DFT results

the reaction SiCl2SiCl3* → SiCl3* + SiCl2* on Sc/Si-terminated ScSi(010) (axes c < a < b)
functional: harmonic transition-state theory on r²SCAN+rVV10//rev-vdW-DF2
remark: the same calculation in rev-vdW-DF2 missed its lab check on barriers; a bond is so stretched that an adsorbate may be little more than its pieces; only an estimate, as no saddle converged; further bonds break past the saddle
log10 of the forward rate constant in s⁻¹ (200 °C): 9.3
log10 of the forward rate constant in s⁻¹ (300 °C): 9.9
log10 of the forward rate constant in s⁻¹ (400 °C): 10.4

the reaction AlCpCl2* → AlCl2* + (Cp)* on Al/Co-terminated CoAl(110)
functional: harmonic transition-state theory on r²SCAN+rVV10//rev-vdW-DF2
remark: the same calculation in rev-vdW-DF2 missed its lab check on barriers; the energy of spin polarization is rev-vdW-DF2's; the slab's lower magnetic state isn't used
log10 of the forward rate constant in s⁻¹ (200 °C): 5.8
log10 of the forward rate constant in s⁻¹ (300 °C): 7.2
log10 of the forward rate constant in s⁻¹ (400 °C): 8.2
log10 of the backward rate constant in s⁻¹ (300 °C, per site at unit coverages): 10.1
log10 of the reaction probability per collision from the gas (300 °C): 0.0

AlBr₂I(ads) → AlBrI(ads) + Br(ads) on Al-terminated Al₃Ti(110)
functional: harmonic transition-state theory on optB88-vdW//rev-vdW-DF2
remark: the same calculation in rev-vdW-DF2 missed its lab check on barriers
log10 of the forward rate constant in s⁻¹ (200 °C): 11.5
log10 of the forward rate constant in s⁻¹ (300 °C): 11.7
log10 of the forward rate constant in s⁻¹ (400 °C): 11.8
log10 of the backward rate constant in s⁻¹ (300 °C, per site at unit coverages): 11.9
log10 of the reaction probability per collision from the gas (300 °C): 0.0

step in which adsorbed CH₂C(C)CH₂ and adsorbed O react to give adsorbed CH₂C(C)CH and adsorbed OH on Ru(101̄5)
functional: harmonic transition-state theory on optB88-vdW//rev-vdW-DF2
remark: the same calculation in rev-vdW-DF2 missed its lab check on barriers
log10 of the forward rate constant in s⁻¹ (200 °C, per site at unit coverages): -7.1
log10 of the forward rate constant in s⁻¹ (300 °C, per site at unit coverages): -3.5
log10 of the forward rate constant in s⁻¹ (400 °C, per site at unit coverages): -1.1
log10 of the backward rate constant in s⁻¹ (300 °C, per site at unit coverages): 4.5

the reaction Ir(MeCp)* + O* → Ir* + cyclo[C(CH3)(O)CHCHCHCH]* on Ir(111)
functional: harmonic transition-state theory on RPBE//rev-vdW-DF2
remark: the saddle is only one stage's, and another may be higher; a much lower path may exist; DFT didn't follow the whole path
log10 of the forward rate constant in s⁻¹ (200 °C, per site at unit coverages): -14.9
log10 of the forward rate constant in s⁻¹ (300 °C, per site at unit coverages): -10.3
log10 of the forward rate constant in s⁻¹ (400 °C, per site at unit coverages): -7.0
log10 of the backward rate constant in s⁻¹ (300 °C, per site at unit coverages): 6.8

scission of surface-bound CH₃C(C)O into surface-bound CH₃CO and a carbon adatom on Ni(111)
functional: harmonic transition-state theory on rev-vdW-DF2
remark: this method missed its lab check on barriers
log10 of the forward rate constant in s⁻¹ (200 °C): 1.1
log10 of the forward rate constant in s⁻¹ (300 °C): 3.1
log10 of the forward rate constant in s⁻¹ (400 °C): 4.5
log10 of the backward rate constant in s⁻¹ (300 °C, per site at unit coverages): 7.1

CH₂NH* ⟶ CH₂N* + H* dissociation on the mixed Ru/Si-terminated (110) facet of RuSi (CsCl type)
functional: harmonic transition-state theory on rev-vdW-DF2
remark: this method missed its lab check on barriers
log10 of the forward rate constant in s⁻¹ (200 °C): 6.1
log10 of the forward rate constant in s⁻¹ (300 °C): 7.4
log10 of the forward rate constant in s⁻¹ (400 °C): 8.3
log10 of the backward rate constant in s⁻¹ (300 °C, per site at unit coverages): 2.8
log10 of the reaction probability per collision from the gas (300 °C): -0.4

Al(CH₃)Cl* dissociation into AlCl* and CH₃* on the Al-terminated θ-CuAl₂(001) surface
functional: harmonic transition-state theory on r²SCAN+rVV10//rev-vdW-DF2
remark: the same calculation in rev-vdW-DF2 missed its lab check on barriers
log10 of the forward rate constant in s⁻¹ (200 °C): 5.7
log10 of the forward rate constant in s⁻¹ (300 °C): 6.9
log10 of the forward rate constant in s⁻¹ (400 °C): 7.8
log10 of the backward rate constant in s⁻¹ (300 °C, per site at unit coverages): 10.4